At the HSE06 ΔSCF on r2SCAN+rVV10 geometries level, a C atom (in CHNO; bonded to O and N, and to O of the surface) of reacted HNCO (turned into CH2NO2 (with OH from the slab, on Si)) on α-cristobalite SiO2(101) with 4.9 single silanols per nm² (coverage 0.61 per nm²) (remark: its lab check passed, but had no case like this; other products may be lower) shows a C 1s core-electron binding energy (CEBE) from the adsorbate-free substrate's vacuum level on a scale anchored to one measured line of 295.83 eV.